Formula	Symmetry	System	Method	Result
chalcopyrite AgAlS2	I-42d	-	r²SCAN's harmonic phonons	fixed-lattice zero-point renormalisation (ZPR) of the bandgap using r2SCAN phonons -135 meV; electron–phonon band gap shift at room temperature from r2SCAN phonons, excluding thermal expansion -221 meV
Mn3N	P4/nmm	-	r2SCAN meta-GGA	volume per atom 12 A^3/atom
Ta₂NbCo₃Si₃	Amm2	(1 0 2) surface plane	r2SCAN meta-GGA	γ_surf 2.4 J m⁻²
Hf₆Pd₁₆Al₇	Fm3̄m	-	r2SCAN meta-GGA	density 10.67 g/cm3; decomposition energy (negative if stable) -1 meV atom⁻¹; cohesive energy per atom 5.31 eV/atom; total DOS at the Fermi energy 0.47 per eV per atom